Simulation summary

HSE06@PBE run on K2Pb2PSb(11-20) slab [P3m1], thickness t = 4.4 Å finished: ionization energy = 3.9 eV